First-principles data

We ran HISS on tetragonal V₅RhSi₂ (P4̄m2, no. 115) and found that its theoretical bandgap is 0.00 eV.
When hexagonal LaPdPb (P6₃mc, no. 186) is calculated with LDA, the theoretical bandgap is 0.00 eV.
We ran HSE12 on triclinic ordered Sr₀.₅Ca₀.₅ClBr (P1̄, no. 2) and found that its theoretical bandgap is 6.57 eV.
We ran HSE06 on orthorhombic Ba₃Sn₂O₇ (Cmmm, no. 65) (+2% biaxial strain in the (001) plane, other dimensions held) and found that its theoretical bandgap is 3.28 eV.